RuFeP4 (space group P2/m); DFT (PBEsol); compression modulus: 202 GPa
RuCoSi4 (space group R-3m); PET-OMat-S (machine-learned potential); compression modulus: 152 GPa
YZr2Ge4 (space group Immm); PET-OMAD-S (machine-learned potential); compression modulus: 96 GPa
Ag9Cu (space group C2/m); EAM (force field); compression modulus: 109 GPa
Sc4Ag2TlAl (space group R-3m); PET-OMat-S (machine-learned potential); compression modulus: 74 GPa
KTaO3 (space group Cmmm); SevenNet-0+D3(BJ) (machine-learned potential); compression modulus: 131 GPa [measured: KTaO3 (cubic perovskite, Pm-3m): bulk modulus 235 GPa (adiabatic)]
LiTiRhGe (space group F-43m); DFT (r2SCAN); compression modulus: 155 GPa
Sr2IrPt3In4 (space group P-4m2), on the lattice of Sr2IrPt3Al4; DFT (PBEsol); compression modulus: 191 GPa
ordered Sr0.5Ca0.5P2 (space group C2); hybrid DFT (HSE06); compression modulus: 39 GPa
Ba2SnAs2 (space group Immm); MACE-MPA-0 (machine-learned potential); compression modulus: 38 GPa
Ta2W3 (space group I4/mmm); EAM (force field); compression modulus: 254 GPa
Y4AlSiNO8 (space group P2_1/c); DFT (r2SCAN); compression modulus: 146 GPa
InAl5NAs5 (space group Pmm2); DFT (r2SCAN); compression modulus: 84 GPa
Al2Se3 (space group I41md); DFT (PBEsol); compression modulus: 26 GPa
TaPt7 (space group C2/m); EAM (force field); compression modulus: 240 GPa
CaPbGe2O6 (space group Fm-3m); DFT (r2SCAN); compression modulus: 200 GPa
Pb2FeAsO6 (space group Fm-3m); PET-OMat-S (machine-learned potential) (remark: not the ground state); compression modulus: 159 GPa
SrMn2F6 (space group P-31m); DFT (PBEsol); compression modulus: 67 GPa
LaRu2Zn2C (space group P4/mmm); hybrid DFT (HSE06); compression modulus: 156 GPa
Ti4CuAl5 (space group P4/mmm); EAM (force field); compression modulus: 74 GPa
C10H4Cl2N4Se4 (space group P2_1/c); rVV10; compression modulus: 16 GPa
Na2BeGeP2 (space group P3m1); DFT-LDA; compression modulus: 51 GPa
Cu2CdGeSe2Te2 (space group P1), P1 ordering, 50% unlike pairs; PET-MAD-S 1.6 (machine-learned potential); compression modulus: 52 GPa
Ni5Cu2Sn (space group I4/mmm); SevenNet-0 (machine-learned potential); compression modulus: 176 GPa